a-SiO2 (4.1 OH/nm²), trimethylaluminium adsorbed, simulation cell cross-section 1.45 nm² by rev-vdW-DF2//r²SCAN+rVV10 (remark: not checked against measurements; one patch of a glass that a learned potential made; the slab has a lower form) => molecular ΔE_ads (negative for binding) -0.95 eV
a-Si3N4 slab terminated by NH2 (4.3 nm⁻²) and NH (4.3 nm⁻²), HfI4 adsorbed on a full inhibitor layer of acetic acid (bound by AcOH + NH2* → C2H3O2* + NH3; 4.3 per nm²), less one molecule per cell,, simulation cell cross-section 1.16 nm² by HSE06-D3(BJ)//r²SCAN+rVV10 (remark: not checked against measurements; one patch of a glass that a learned potential made; the slab has a lower form) => molecular ΔE_ads (negative for binding) -2.25 eV
clean (0001) surface of ruthenium, H2 adsorbed on a full inhibitor layer of acetylacetone (enol) (bound by Hacac → C5H7O2* + ½ H2; 2.5 per nm²), simulation cell cross-section 1.57 nm² by rev-vdW-DF2//r²SCAN+rVV10 (remark: r2SCAN+rVV10 missed its lab check on layers' densities and losses; the adsorbed molecule has a nearly broken bond) => molecular ΔE_ads (negative for binding) -0.30 eV
bare W(110), MoOCl4 adsorbed on a full inhibitor layer of butanal (bound by butanal → C4H7O* + ½ H2; 4.0 per nm²), less one molecule per cell,, 1.48 nm² cell by r²SCAN+rVV10 (remark: not checked against measurements) => molecular ΔE_ads (negative for binding) -3.96 eV
clean (110) surface of molybdenum, trimethylgallium adsorbed on a full inhibitor layer of butanethiol (bound by BuSH → C4H9S* + ½ H2; 5.9 per nm²), simulation cell cross-section 1.54 nm² by r²SCAN+rVV10 (remark: not checked against measurements) => molecular ΔE_ads (negative for binding) -0.41 eV
H/Si(100)-(2×1) at one H per dimer atom, (benzene)(1,3-cyclohexadiene)ruthenium adsorbed, simulation cell cross-section 1.18 nm² by HSE06-D3(BJ)//r²SCAN+rVV10 (remark: not checked against measurements) => molecular ΔE_ads (negative for binding) -0.71 eV
amorphous HfO2 with 6.7 OH per nm², carrying the product of Ru(tmm)(CO)3 → Ru(tmm)(CO)2* + CO, H2 adsorbed, simulation cell cross-section 1.19 nm² by optB88-vdW//r²SCAN+rVV10 (remark: not checked against measurements; one patch of a glass that a learned potential made) => molecular ΔE_ads (negative for binding) -0.16 eV
a-Al2O3 (7.2 OH/nm²), isopropoxodimethylaluminium adsorbed on a full inhibitor layer of acetic acid (bound by AcOH + OH* → C2H3O2* + H2O; 5.4 per nm²), less one molecule per cell,, simulation cell cross-section 1.11 nm² by optB88-vdW//r²SCAN+rVV10 (remark: not checked against measurements; one patch of a glass that a learned potential made; the reference layer relaxed to a lower form; the slab has a lower form) => molecular ΔE_ads (negative for binding) -1.69 eV
amorphous TiO2 with 4.1 OH per nm², butylphosphonic acid adsorbed, 1.46 nm² cell by r²SCAN+rVV10 (remark: not checked against measurements; one patch of a glass that a learned potential made) => molecular ΔE_ads (negative for binding) -2.20 eV
a-MoO3 with 4.1 OH/nm² (Mo native oxide model), methoxo(methyl)bis(methylcyclopentadienyl)hafnium adsorbed, simulation cell cross-section 1.46 nm² by r²SCAN+rVV10 (remark: not checked against measurements; a lower, reacted state exists; an electron probably moves on adsorption; one patch of a glass that a learned potential made) => molecular ΔE_ads (negative for binding) -1.09 eV
amorphous WO3 with 4.1 OH/nm² (model of the native oxide on W), bis(cyclopentadienyl)dimethylhafnium adsorbed, simulation cell cross-section 1.46 nm² by rev-vdW-DF2//r²SCAN+rVV10 (remark: not checked against measurements; one patch of a glass that a learned potential made) => molecular ΔE_ads (negative for binding) -0.83 eV
clean (111) surface of copper, tetrakis(ethylmethylamido)hafnium adsorbed on a full inhibitor layer of pyridine (bound by pyridine → C5H4N* + ½ H2; 4.7 per nm²), less one molecule per cell,, simulation cell cross-section 1.48 nm² by r²SCAN+rVV10 (remark: not checked against measurements) => molecular ΔE_ads (negative for binding) -1.14 eV
bare TiN(100), pyridine adsorbed, 1.16 nm² cell by optB88-vdW//r²SCAN+rVV10 (remark: not checked against measurements) => molecular ΔE_ads (negative for binding) -1.07 eV
Cu2O(100) surface bearing 5.6 bridging OH groups per nm², representing the native oxide of copper, tetrakis(dimethylamido)hafnium adsorbed on a full inhibitor layer of ethanol (bound by EtOH + OH* → C2H5O* + H2O; 5.6 per nm²), simulation cell cross-section 1.43 nm² by optB88-vdW//r²SCAN+rVV10 (remark: not checked against measurements) => molecular ΔE_ads (negative for binding) -0.79 eV
clean (111) surface of platinum, HfCl4 adsorbed on a full inhibitor layer of trimethoxy(propyl)silane (bound by Si(nPr)(OMe)3 → SiC6H15O3* + ½ H2; 1.8 per nm²), less one molecule per cell,, simulation cell cross-section 1.67 nm² by rev-vdW-DF2//r²SCAN+rVV10 (remark: not checked against measurements) => molecular ΔE_ads (negative for binding) -2.13 eV
bare WC(0001), ending in W, MoCl5 adsorbed on a full inhibitor layer of aniline (bound by aniline → C6H6N* + ½ H2; 3.4 per nm²), 0.88 nm² cell by rev-vdW-DF2//r²SCAN+rVV10 (remark: not checked against measurements; the adsorbed precursor is ionized, so this holds only at about one per cell) => molecular ΔE_ads (negative for binding) -2.03 eV